Computed values

Q: What does WC give for Ca2ZnNAs (P4/mmm)?
A: The density of states N(E) averaged over approximately EF ± 0.4 eV is 0.107 states/eV per atom.